1. alpha-Al2O3 (space group R-3c), C on O's site next to F on O's site, charge +1, spin 1, about C1 symmetry, nucleus: Al with 4 O at 1.80 to 1.91 Å, 1 F at 1.97 Å and 1 C at 2.09 Å, 2.09 Å from the atom with the most spin: HSE06 (remark: the ground state is unsure; the isotropic part lacks core polarization) principal ²⁷Al hyperfine value (smallest in size) 36.9 MHz, principal ²⁷Al hyperfine value (middle in size) 37.2 MHz, principal ²⁷Al hyperfine value (largest in size) 59.0 MHz
2. wurtzite AlN (space group P63mc), Zn on Al's site next to a vacancy of Al, charge 0, spin 1, about Cs symmetry, nucleus: Al with 4 N at 1.87 to 1.88 Å, 5.11 Å from the atom with the most spin, mean of 2 alike: HSE06 (remark: the ground state is unsure; may be spin-contaminated; the isotropic part lacks core polarization) principal ²⁷Al hyperfine value (smallest in size) -13.2 MHz, principal ²⁷Al hyperfine value (middle in size) -14.8 MHz, principal ²⁷Al hyperfine value (largest in size) -15.6 MHz